DFT results

InSb$_{4}$ScSr$_{3}$ in P$\bar{4}$m2; r2SCAN meta-GGA (remark: the magnetic order is undecided); largest atomic moment: 0.37 μB; magnetisation: 0.00 T; size of the spin polarisation at Fermi level: 0.00 %; lead of parallel spins over the best other order: -2 meV per magnetic atom
C$_{4}$Mn$_{4}$Y in I4/m; r2SCAN meta-GGA; largest atomic moment: 2.08 μB; magnetisation: 0.18 T; size of the spin polarisation at Fermi level: 17 %; lead of parallel spins over the best other order: -50 meV per magnetic atom
Cr2Mo4O9 in P-3c1; r2SCAN+U; largest atomic moment: 2.43 μB; magnetisation: 0.00 T; lead of parallel spins over the best other order: -192 meV per magnetic atom
Co$_{2}$Fe$_{3}$Ir in P$\bar{3}$m1; r2SCAN+rVV10; largest atomic moment: 3.19 μB; magnetisation: 2.23 T; size of the spin polarisation at Fermi level: 49 %; lead of parallel spins over the best other order: 121.3 meV per magnetic atom